First-principles data

## orthorhombic HgIBr in Cmc21, orthorhombic
r2SCAN+rVV10 results
EFG tensor eigenvalue Vzz for Hg: -47.7 ×10²¹ V/m²
(Vxx − Vyy)/Vzz at the Hg site: 0.04
absolute value of the nuclear quadrupole coupling constant of mercury: 446 MHz
highest-frequency Hg NQR line: 223 MHz